DFT results

- orthorhombic AlB2P2As in Imm2, orthorhombic, under an applied pressure of 5 GPa: rSCAN volume 14 Å³ per atom
- hexagonal YCuSn in P63mc, hexagonal: HISS+SOC calculated band gap 0.0 eV
- Mg2ZrTiO6 in C2/m: DFT (PBEsol) volume 11 Å³ per atom
- trigonal MgCd3Hg2S6 in P3m1, trigonal, +1.6% strain along the [11-20] axis, no transverse cell relaxation: BEEF-vdW calculated band gap 0.4 eV